Calculated properties

At the DD-PBE0 on HSE06 geometries level, Ga-site Sn adjacent to a N-site vacancy in gallium nitride (charge +1, spin 1/2, about C1 symmetry, nucleus: Sn with 3 N at 2.10 to 2.13 Å, part of the defect, 3.04 Å from the atom with the most spin) (remark: the isotropic part lacks core polarization) shows an a_iso(¹¹⁹Sn) of -1269 MHz and a ¹¹⁹Sn dipolar hyperfine coupling T (A∥ = a_iso + 2T) of -114 MHz.
At the G0W0@ωB97X-D3(BJ)//ωB97X-D3(BJ) level, gaseous GaBr3(SMe2) (name: tribromo(dimethyl sulfide)gallium) (remark: not checked against measurements) shows an ionization energy of occupied level 8, counted from the highest, degenerate levels grouped of 14.9 eV, an ionization energy of occupied level 9, counted from the highest, degenerate levels grouped of 15.6 eV, an ionization energy of occupied level 10, counted from the highest, degenerate levels grouped of 16.0 eV, an ionization energy of occupied level 11, counted from the highest, degenerate levels grouped of 16.6 eV, an ionization energy of occupied level 12, counted from the highest, degenerate levels grouped of 16.8 eV and an ionization energy of occupied level 13, counted from the highest, degenerate levels grouped of 21.1 eV.
According to r2SCAN on r2SCAN+rVV10 geometries, the reaction Si-N + H2S → Si-SH + H-N of one molecule with one Si-N bond in amorphous SiOCN with 11% H (modelled as Si40O40N18C10H14) (lowest found in a search over such bonds) (remark: the same calculation in r2SCAN+rVV10 missed its lab check on reaction energies; the glass is a bond-switching model) has a net reaction energy E_rxn (reference: molecule in vacuum and empty glass matrix, negative values favorable) of -0.40 eV.
According to HSE06, Ga vacancy (V_Ga) near the heterojunction of pseudomorphic Al0.25Ga0.75N with GaN(0001) (1.0 Å into the GaN from interface 1, the Ga face, (0001), of GaN against Al0.25Ga0.75N, at a site bonded to 4 N) (remark: one site in one model; this method missed its lab check) has an isotropic part of the 14N hyperfine tensor at the atom with the largest spin, charge state 0 of 12.5 MHz.
At the r2SCAN+rVV10 level, the band of the torsion of OH bonded to Ga (one mode per cell) at the reacting site before the step O-H* + HfCl4 → O-HfCl3* + HCl on amorphous InGaZnO4 with 6.9 OH/nm² (1.2 nm² cell) (remark: such values missed their lab check in r2SCAN+rVV10; one small patch, and a learned potential made the glass) shows a vibrational frequency in the harmonic approximation of 522 1/cm and a harmonic frequency of the deuterated isotopologue (D replacing H) of 381 1/cm.
According to PBEsol on r2SCAN geometries, substitutional Zn on the Ti site in amorphous TiB2 (mean over sites) (remark: not checked against measurements; a learned potential made the glass; some hops differ from the host atom's; sites were chosen for an easy hop of the host's atom) has a binding energy with an adjacent titanium vacancy, positive when binding is favorable of 0.09 eV and a vacancy-assisted diffusion activation energy measured from the Ti self-diffusion value (difference of migration barriers, less the binding to the vacancy) of -1.21 eV.
At the r2SCAN ΔSCF level, N-site O adjacent to Al-site Zr in aluminum nitride (charge -2, atom: Al with 1 O at 1.86 Å and 3 N at 1.93 to 1.97 Å, 1.9 Å from the defect) (remark: such values missed their lab check, which had only other elements) shows an Al 2p core-electron binding energy shift (ΔCEBE) relative to the pristine lattice of -1.32 eV, an Al 2p initial-state CLS vs. defect-free bulk of -0.85 eV and a screening contribution to the Al 2p binding-energy shift with respect to the pristine crystal of -0.47 eV.
At the HSE06 level, S on N's site with added H near the interface of SiO2 on the polar faces of GaN (3.9 Å into the GaN from interface 1, the Ga face, (0001), of GaN against SiO2) (remark: one site in one model) shows a net spin polarization N↑ − N↓ in charge state +2 of 0.00 Bohr magnetons.
According to transition-state theory with Eckart tunneling on r2SCAN-D4//ωB97X-D3(BJ), the gas-phase ligand exchange Ti(N(CH3)2)2Cl2 + Si2H6 → TiH(N(CH3)2)2Cl + SiH3SiH2Cl (remark: not checked against measurements) has a log10(k∞/cm³ molecule⁻¹ s⁻¹) at 100 °C of -31.5, a log10(k∞/cm³ molecule⁻¹ s⁻¹) at 200 °C of -28.1, a log10(k∞/cm³ molecule⁻¹ s⁻¹) at 300 °C of -25.9 and a log10(k∞/cm³ molecule⁻¹ s⁻¹) at 400 °C of -24.3.
According to harmonic transition-state theory on RPBE//rev-vdW-DF2, the reaction IrO(Cp)* → IrO* + (Cp)* on Ir(111) (remark: an adsorbate's ring lies on the surface, and has nearly left its metal) has a log10 kf(200 °C) in s⁻¹ of 7.5, a log10 kf(300 °C) in s⁻¹ of 8.4 and a log10 kf(400 °C) in s⁻¹ of 9.1.
According to HSE06, Cl on O's site next to Li on Ga's site in β-Ga2O3 [C2/m] (charge 0, spin 1/2, on the Ga site with 4 O at a mean 1.84 Å and the O site with 3 Ga at a mean 1.91 Å, about C1 symmetry, nucleus: Ga with 4 O at 1.83 to 1.86 Å, 3.28 Å from the atom with the most spin) (remark: the isotropic part lacks core polarization) has a principal value of A(⁶⁹Ga) closest to zero of -18.1 MHz, a ⁶⁹Ga principal hyperfine coupling constant (second largest in magnitude) of -19.3 MHz and a ⁶⁹Ga principal hyperfine coupling constant (largest in magnitude) of -19.8 MHz.
At the LDA level, Sr/Nb co-substituted Pca2₁ Hf0.5Zr0.5O2 (Sr on 6.25% of cation sites, Nb on 12.5% of cation sites) (stress-free, one quasi-random Hf13Zr13Nb4Sr2O64 cell, uniform polarization reversal through the tetragonal structure) (remark: not checked against measurements) shows a total energy change on polarization reversal with the dopant configuration frozen of -17.5 meV per formula unit and a c-axis spontaneous polarization, half the polarization change on switching of 54.0 μC cm⁻².